Simulation summary

With r2SCAN meta-GGA, we obtain for TiPt5Zn2 (I4/mmm) an elastic constant (C11) of 316 GPa, an elastic constant (C12) of 172 GPa, an elastic constant (C13) of 188 GPa, an elastic constant (C33) of 276 GPa, an elastic constant (C44) of 105 GPa and an elastic constant (C66) of 130 GPa. Calculations on AmCuO6Ra2 (I4/mmm, #139) with r2SCAN+U yield a mean Bader charge (Ra) of 1.64 e, a mean Bader charge (Cu) of 1.21 e, a mean Bader charge (Am) of 2.43 e and a mean Bader charge (O) of -1.15 e.